{"formula": "Ag2ZnIn2S5", "sg": "#8", "case": "300 K", "xc": "r2SCAN meta-GGA", "lattice thermal conductivity (a) [W/(m K)]": 1.1, "lattice thermal conductivity (b) [W/(m K)]": 1.8, "lattice thermal conductivity (c) [W/(m K)]": 0.93}
{"formula": "BiScSe3", "sg": "#160", "case": "600 K", "xc": "r²SCAN+rVV10", "lattice thermal conductivity [W/(m K)]": 1.6, "isotopically pure lattice thermal conductivity [W/(m K)]": 1.6, "lattice thermal conductivity in 100 nm grains [W/(m K)]": 1.2, "lattice thermal diffusivity [mm²/s]": 1.0, "isochoric heat capacity [MJ/(m³ K)]": 1.55, "heat capacity weighted anharmonic linewidth percent of frequency": 4.9}
{"formula": "Co2FeGeO6", "sg": "#146", "case": "300 K", "xc": "r²SCAN+U", "lattice thermal conductivity [W/(m K)]": 16, "isotopically pure lattice thermal conductivity [W/(m K)]": 16, "lattice thermal conductivity in 100 nm grains [W/(m K)]": 8.5, "lattice thermal diffusivity [mm²/s]": 5.0, "isochoric heat capacity [MJ/(m³ K)]": 3.14, "heat capacity weighted anharmonic linewidth percent of frequency": 1.2}
{"formula": "Ag2MgMnO4", "sg": "P2/m", "case": "at 600 K", "xc": "r²SCAN+U", "lattice thermal conductivity (a) [W/(m K)]": 7.1, "lattice thermal conductivity (b) [W/(m K)]": 13, "lattice thermal conductivity (c) [W/(m K)]": 13}
{"formula": "CrV(PO4)2F2", "sg": "#2", "case": "600 K", "xc": "r²SCAN+U", "lattice thermal conductivity [W/(m K)]": 4.8, "isotopically pure lattice thermal conductivity [W/(m K)]": 4.8, "lattice thermal conductivity in 100 nm grains [W/(m K)]": 4.1, "lattice thermal diffusivity [mm²/s]": 1.5, "isochoric heat capacity [MJ/(m³ K)]": 3.10, "heat capacity weighted anharmonic linewidth percent of frequency": 3.0}
{"formula": "CsSi(P2O7)F", "sg": "P21", "case": "at 600 K", "xc": "r2SCAN meta-GGA", "lattice thermal conductivity (a) [W/(m K)]": 2.3, "lattice thermal conductivity (b) [W/(m K)]": 1.1, "lattice thermal conductivity (c) [W/(m K)]": 0.55}
{"formula": "Bi2NiPtO6", "sg": "R3", "case": "at 600 K", "xc": "r²SCAN+U", "lattice thermal conductivity [W/(m K)]": 2.5, "isotopically pure lattice thermal conductivity [W/(m K)]": 2.5, "lattice thermal conductivity in 100 nm grains [W/(m K)]": 1.9, "lattice thermal diffusivity [mm²/s]": 0.81, "isochoric heat capacity [MJ/(m³ K)]": 3.12, "heat capacity weighted anharmonic linewidth percent of frequency": 7.5}
{"formula": "ZnBe2S3", "sg": "#43", "case": "600 K", "xc": "r2SCAN meta-GGA", "lattice thermal conductivity [W/(m K)]": 8.5, "isotopically pure lattice thermal conductivity [W/(m K)]": 8.6, "lattice thermal conductivity in 100 nm grains [W/(m K)]": 3.9, "lattice thermal diffusivity [mm²/s]": 3.5, "isochoric heat capacity [MJ/(m³ K)]": 2.43, "heat capacity weighted anharmonic linewidth percent of frequency": 1.5}
{"formula": "CsSc5S8", "sg": "#12", "case": "300 K", "xc": "r2SCAN meta-GGA", "lattice thermal conductivity (a) [W/(m K)]": 2.0, "lattice thermal conductivity (b) [W/(m K)]": 4.8, "lattice thermal conductivity (c) [W/(m K)]": 1.7}
{"formula": "Cu2SiSe2S", "sg": "#36", "case": "300 K", "xc": "r2SCAN meta-GGA", "lattice thermal conductivity [W/(m K)]": 4.2, "isotopically pure lattice thermal conductivity [W/(m K)]": 4.3, "lattice thermal conductivity in 100 nm grains [W/(m K)]": 1.7, "lattice thermal diffusivity [mm²/s]": 2.2, "isochoric heat capacity [MJ/(m³ K)]": 1.93, "heat capacity weighted anharmonic linewidth percent of frequency": 3.2}
{"formula": "Ag3NbSe2S2", "sg": "#35", "case": "300 K", "xc": "r²SCAN+rVV10", "lattice thermal conductivity (a) [W/(m K)]": 1.6, "lattice thermal conductivity (b) [W/(m K)]": 1.8, "lattice thermal conductivity (c) [W/(m K)]": 1.7}
{"formula": "Zn2SnSiN4", "sg": "Pmn21", "case": "at 600 K", "xc": "r2SCAN meta-GGA", "lattice thermal conductivity (a) [W/(m K)]": 17, "lattice thermal conductivity (b) [W/(m K)]": 14, "lattice thermal conductivity (c) [W/(m K)]": 18}
{"formula": "Na2Cu3Ge4O12", "sg": "#2", "case": "300 K", "xc": "r2SCAN meta-GGA", "lattice thermal conductivity (a) [W/(m K)]": 3.8, "lattice thermal conductivity (b) [W/(m K)]": 2.3, "lattice thermal conductivity (c) [W/(m K)]": 3.1}
{"formula": "niobium tetrachloride", "sg": "#12", "case": "300 K", "xc": "r²SCAN+rVV10", "lattice thermal conductivity (a) [W/(m K)]": 0.80, "lattice thermal conductivity (b) [W/(m K)]": 6.6, "lattice thermal conductivity (c) [W/(m K)]": 0.85}
{"formula": "MnV2O5", "sg": "#63", "case": "300 K", "xc": "r²SCAN+U", "lattice thermal conductivity [W/(m K)]": 10, "isotopically pure lattice thermal conductivity [W/(m K)]": 10, "lattice thermal conductivity in 100 nm grains [W/(m K)]": 6.1, "lattice thermal diffusivity [mm²/s]": 3.6, "isochoric heat capacity [MJ/(m³ K)]": 2.74, "heat capacity weighted anharmonic linewidth percent of frequency": 2.3}
{"formula": "Ca3MgMnO6", "sg": "#167", "case": "300 K", "xc": "r²SCAN+U", "lattice thermal conductivity [W/(m K)]": 7.2, "isotopically pure lattice thermal conductivity [W/(m K)]": 7.3, "lattice thermal conductivity in 100 nm grains [W/(m K)]": 5.5, "lattice thermal diffusivity [mm²/s]": 2.6, "isochoric heat capacity [MJ/(m³ K)]": 2.82, "heat capacity weighted anharmonic linewidth percent of frequency": 1.7}